Crystal & Space group & Theory & Cell volume per atom [Å3/atom] \\
\hline
orthorhombic CoNi₃As₂ & Ibam & r²SCAN & 12.3 \\
monoclinic Na₃Sr₂TcO₆ & C2/m & r²SCAN & 14.0 \\